First-principles data

Formula & Symmetry & System & Method & Remark & Result \\
\hline
ordered Ga$_{0.875}$Al$_{0.125}$As & No. 216 & Au substituting for Al, an ordered alloy & DD-RSH-CAM & this charge state isn't settled & distance from the Au atom to its nearest neighbour, As (charge -2) 2.47 Å; displacement of the Au atom from the lattice site (charge -2) 0.04 Å \\
ordered In$_{0.25}$Al$_{0.75}$As & No. 215 & Au substituting for In, an ordered alloy & HSE06 hybrid DFT & - & distance from the Au atom to its nearest neighbour, As (charge +1) 2.48 Å; displacement of the Au atom from the lattice site (charge +1) 0.17 Å; distance from the Au atom to its nearest neighbour, As (charge 0) 2.52 Å; displacement of the Au atom from the lattice site (charge 0) 0.00 Å; distance from the Au atom to its nearest neighbour, As (charge -1) 2.53 Å; displacement of the Au atom from the lattice site (charge -1) 0.01 Å \\